First-principles data

hexagonal UPt3, no spin by r2SCAN => E_form -0.76 eV/atom
Cd2ZnSe3 (Imm2) by r2SCAN => E_form -0.79 eV/atom
HP3-SiS2 by r2SCAN => E_form -0.74 eV/atom; vs experiment: SiS2 (Ibam): formation enthalpy -250.6 kJ/mol, or -0.8658 eV/atom (298 K)
hematite (Fe2O3) by r2SCAN => E_form -1.69 eV/atom; vs experiment: formation enthalpy -824.2 kJ/mol (α, 298 K)
Zr4AsTe5 (C2/m) by r2SCAN+rVV10 => E_form -1.07 eV/atom
La2Mn3Cu9As7 (P-6) by r2SCAN => E_form -0.42 eV/atom
Er6Cu16Al7 (Fm-3m) by r2SCAN => E_form -0.41 eV/atom
Sr2NdSmMn4O12 (Cm) by r2SCAN => E_form -2.81 eV/atom